DFT results

| Crystal | Case | Method | Remark | Result |
|---|---|---|---|---|
| substitutional P at the Ti site 2.8 Å below the Si/Ti-terminated C54-TiSi2(131) surface | a < b < c setting, P relaxes off-site | r2SCAN+rVV10 on rescaled rev-vdW-DF2 geometries | the same calculation in rev-vdW-DF2 missed its lab check on pure metals; metastable, as a structure with a displaced host atom lies lower | energy change on replacing one titanium atom with phosphorus drawn from gaseous PH3 less 3/2 H2, the removed atom going to solid titanium 3.58 eV; energy of the impurity at this site relative to the same kind of site 4.6 Å deep (negative means more stable here) -0.30 eV |
| single Ga-for-Si substitution 0.6 Å under the mixed Co–Si termination of CoSi(100) | - | BEEF-vdW on rescaled rev-vdW-DF2 geometries | the same calculation in rev-vdW-DF2 missed its lab check on pure metals; the clean slab may be magnetic | energy change on replacing one silicon atom with gallium drawn from gaseous GaH3 less 3/2 H2, the removed atom going to solid silicon -0.87 eV |
| substitutional Sn at the Ta site 1.2 Å below the Si-terminated TaSi2(10-12) surface | relaxed Sn position: off-site | RPBE on rescaled rev-vdW-DF2 geometries | the same calculation in rev-vdW-DF2 missed its lab check on pure metals | energy to substitute tin for tantalum, with solid α-tin and solid tantalum as reservoirs 1.70 eV |
| substitutional Cl at the Co site 3.8 Å below the Si-terminated CoSi2(111) surface | - | BEEF-vdW on rescaled rev-vdW-DF2 geometries | the same calculation in rev-vdW-DF2 missed its lab check on pure metals; the thin clean slab is slightly more stable with its upper planes slid | formation energy of substitutional Cl on the Co site, with μ_Cl from gas-phase HCl − ½ H2 and μ_Co from ferromagnetic bulk Co 4.06 eV |